Al3Zr (Pm-3m), interstitial Al by PBEsol + dilute-defect thermodynamics (remark: not checked against measurements) -> E_f,eff (low T, stoichiometric composition) 3.62 eV
WCl6 adsorbed at the fluorinated (0001) face of α-Al2O3, 15.3 bridging F per square nanometre, 0.73 intact molecules per nm² by r2SCAN+rVV10 -> shortest nonbonded distance from Cl of the adsorbed species to F of the substrate surface 3.23 Å, largest change in d(W–Cl) from the free to the adsorbed molecule 0.001 Å
the gas-phase reaction TiCp2(OiPr)2 → TiCp2(OiPr) + OiPr by ωB97M-V//PBE0-D3(BJ) (remark: not checked against measurements) -> reaction enthalpy for bond cleavage at 298 K 263.4 kJ mol⁻¹, Gibbs free energy change of the reaction at 298 K and 1 bar 200 kJ mol⁻¹, Gibbs free energy change of the reaction at 500 K and 1 bar 156 kJ mol⁻¹, Gibbs free energy change of the reaction at 700 K and 1 bar 113 kJ mol⁻¹
aqueous oxidation of the Si-H bond of SiH(SiH3)2-H (a cluster model of silicon) by H2O2 with NH3, +3 explicit H2O, [preassociated etchant] = 1 M, stepwise oxidation by LC-ωPBE-D3(BJ)/SMD//B3LYP-D4 (remark: this method missed its lab check) -> G(reactant complex) − G(separated reactants) at 25 °C 25.1 kJ mol⁻¹, free energy of the Si–O bond-forming transition state TS1 relative to the isolated reactants at 25 °C 63.2 kJ mol⁻¹, G(adduct intermediate) − G(separated reactants) at 25 °C 61.6 kJ mol⁻¹, G(TS2) − G(separated reactants) at 25 °C (TS2: H–O formation, Si–H and O–O cleavage) 132.8 kJ mol⁻¹, Gibbs energy ΔG of the post-reactive complex relative to the reactants at infinite separation (25 °C) -381.6 kJ mol⁻¹
P on the Sc sublattice at the Σ5 (210)[001] symmetric tilt GB of Cu3Au-type Al3Sc, solute coverage of one atom per 1.12 nm² by RPBE (remark: not checked against measurements; the solute relaxes over 1 Å off that site) -> ΔE_seg for the lowest-energy segregation site, bulk Al3Sc substitutional reference (negative = attractive) -1.21 eV
B2 RhBe, cell and coordinates from the r²SCAN meta-GGA by HSE06 hybrid DFT -> Sharvin conductance per unit area through the (001) plane 1.19 ×10¹⁵ S/m², Sharvin conductance per unit area through the (110) plane 1.20 ×10¹⁵ S/m², Sharvin conductance per unit area through the (111) plane 1.21 ×10¹⁵ S/m²
SnO2 (P42/mnm) doped on the O site at an atomic ratio Cl/(Cl+O) of 2.08% (1.1×10²¹ cm⁻³), periodic doping, neutral dopants in a C2v configuration, cell held at the pristine r2SCAN size and shape, no spin-orbit interaction by HSE06 on r2SCAN geometries (remark: not checked against measurements; another form is close in energy, and other methods may prefer it) -> n/ND 1
pseudomorphic W film on Nb(110) by DFT (PBEsol) (remark: the same calculation in r2SCAN+rVV10 missed its lab check on wetting) -> energy per atom to add ML 1, referenced to strain-free bulk metal (negative if wetting) 0.55 eV, energy per atom to add ML 2, referenced to strain-free bulk metal 0.03 eV, energy per atom to add ML 3, referenced to strain-free bulk metal 0.09 eV, areal energy cost of depositing the first monolayer from the bulk metal (negative if favorable) 1.17 J/m2, first-layer binding energy per atom with respect to isolated gas-phase atoms (positive if bound) 8.59 eV, energy per atom for the first ML to go subsurface, under the outermost substrate layer -0.55 eV
short-circuited TaN(111)/Al0.67Sc0.33N(0001)/TaN(111) capacitor with a wurtzite film and N-terminated electrodes, TaN in the rock-salt structure constrained to the film's in-plane cell, ordered alloy 8 cationic layers thick with minority cations along zigzag chains, one domain, sharp interfaces, polarization directed away from the electrode next to the first layer by r2SCAN+rVV10 (remark: not checked against measurements; the electrode is strained by up to 5.4%; an electrode reconstructed) -> average cation charge from Bader analysis in cation layer 1 2.23 e, average cation charge from Bader analysis in cation layer 2 2.23 e, average cation charge from Bader analysis in cation layer 3 2.23 e, average cation charge from Bader analysis in cation layer 4 2.23 e, average cation charge from Bader analysis in cation layer 5 2.23 e, average cation charge from Bader analysis in cation layer 6 2.23 e
(2×1)-reconstructed Si(100) surface with each dimer atom capped by a single F, etch step (*Si)2(*SiF)SiF + ClF(g) → (*Si)(*SiF)SiF2 + *SiCl (ClF breaking the Si-Si back bond), A_cell = 1.18 nm² by transition-state theory on RPBE//r2SCAN+rVV10 (remark: r2SCAN+rVV10 missed its lab check on barriers; a lower path may exist) -> log10 of the reaction rate per free site in s⁻¹ from the gas phase at 1 Torr and 25 °C -8.6, log10 of the reaction rate per free site in s⁻¹ from the gas phase at 1 Torr and 250 °C -3.7, log10 of the reaction rate per free site in s⁻¹ from the gas phase at 1 Torr and 600 °C -0.9
CH3CHCH* dissociation to CH3CCH* + H* at the (10-11) surface of ruthenium by harmonic transition-state theory on rev-vdW-DF2 (remark: this method missed its lab check on barriers) -> lg(k_fwd/s⁻¹) at 200 °C 12.1, lg(k_fwd/s⁻¹) at 300 °C 12.3, lg(k_fwd/s⁻¹) at 400 °C 12.4, 300 °C reverse rate constant per site at unit coverages, log10(k/s⁻¹) 5.6
amorphous InGaZnO_x (In/Ga/Zn molar ratio 1/1/2), O atom (neighbours Ga at 1.80 Å (which has 4 O), In at 2.12 Å (4 O), Zn at 2.17 Å (4 O), Zn at 2.32 Å (4 O); 2.92 Å from the defect) at an O vacancy (charge +1; the missing O was bonded to 1 In and 2 Zn; nearest metals Zn at 2.0 Å, Zn at 2.3 Å, In at 2.3 Å, Ga at 3.3 Å and Ga at 3.5 Å) by r2SCAN meta-GGA (remark: not checked against measurements; a learned potential made the glass; it may ionize in a larger cell; this form is never the stable one in HSE06) -> Fermi contact coupling A_iso of ¹⁷O -54.1 MHz, ¹⁷O hyperfine tensor eigenvalue closest to zero -45.5 MHz, ¹⁷O hyperfine coupling Ayy (intermediate-magnitude principal value) -45.8 MHz, principal value of A(¹⁷O) with the largest magnitude -71.1 MHz